{"formula": "RhAu2Zn2", "sg": "Cmmm", "xc": "DFT (r2SCAN)", "mean Bader basin volume (Rh) [Å³]": 16.3, "mean Bader basin volume (Au) [Å³]": 20.1, "mean Bader basin volume (Zn) [Å³]": 10.6}
{"formula": "Cu12Sb3AsS16", "sg": "Amm2", "xc": "DFT (r2SCAN)", "mean Bader basin volume (Cu) [Å³]": 13.5, "mean Bader basin volume (Sb) [Å³]": 20.1, "mean Bader basin volume (As) [Å³]": 16.4, "mean Bader basin volume (S) [Å³]": 23.2}
{"formula": "stannous monofluorophosphate", "sg": "P2_1/c", "xc": "r2SCAN+rVV10", "mean Bader basin volume (Sn) [Å³]": 24.1, "mean Bader basin volume (P) [Å³]": 2.7, "mean Bader basin volume (O) [Å³]": 15.0, "mean Bader basin volume (F) [Å³]": 15.0}
{"formula": "AgNbS2", "sg": "P63/mmc", "xc": "DFT (r2SCAN)", "mean Bader basin volume (Ag) [Å³]": 22.5, "mean Bader basin volume (Nb) [Å³]": 13.2, "mean Bader basin volume (S) [Å³]": 20.4}
{"formula": "La4SnSbO", "sg": "Cmcm", "xc": "r2SCAN+rVV10", "mean Bader basin volume (La) [Å³]": 25.6, "mean Bader basin volume (Sn) [Å³]": 44.4, "mean Bader basin volume (Sb) [Å³]": 44.5, "mean Bader basin volume (O) [Å³]": 12.8}
{"formula": "MnCo2AuN", "sg": "P4/mmm", "xc": "DFT (r2SCAN)", "mean Bader basin volume (Mn) [Å³]": 9.3, "mean Bader basin volume (Co) [Å³]": 10.1, "mean Bader basin volume (Au) [Å³]": 20.2, "mean Bader basin volume (N) [Å³]": 8.7}
{"formula": "FeRhSb4", "sg": "P-1", "xc": "DFT (r2SCAN)", "mean Bader basin volume (Fe) [Å³]": 13.5, "mean Bader basin volume (Rh) [Å³]": 18.6, "mean Bader basin volume (Sb) [Å³]": 24.5}
{"formula": "Cs4AgI3", "sg": "Cmmm", "xc": "r2SCAN+rVV10", "mean Bader basin volume (Cs) [Å³]": 43.3, "mean Bader basin volume (Ag) [Å³]": 59.0, "mean Bader basin volume (I) [Å³]": 64.2}
{"formula": "ordered CuGa0.5Al0.5Te2", "sg": "I-42m", "xc": "r2SCAN+rVV10", "mean Bader basin volume (Cu) [Å³]": 16.7, "mean Bader basin volume (Ga) [Å³]": 18.2, "mean Bader basin volume (Al) [Å³]": 8.9, "mean Bader basin volume (Te) [Å³]": 38.8}
{"formula": "LiCu2F5", "sg": "Cmcm", "xc": "r2SCAN+U", "mean Bader basin volume (Li) [Å³]": 3.1, "mean Bader basin volume (Cu) [Å³]": 9.3, "mean Bader basin volume (F) [Å³]": 14.3}
{"formula": "Ca4CdF10", "sg": "R-3m", "xc": "DFT (r2SCAN)", "mean Bader basin volume (Ca) [Å³]": 11.3, "mean Bader basin volume (Cd) [Å³]": 13.8, "mean Bader basin volume (F) [Å³]": 14.1}
{"formula": "La2Tc2Cl", "sg": "P6_3/mmc", "xc": "r2SCAN+rVV10", "mean Bader basin volume (La) [Å³]": 24.2, "mean Bader basin volume (Tc) [Å³]": 23.5, "mean Bader basin volume (Cl) [Å³]": 30.7}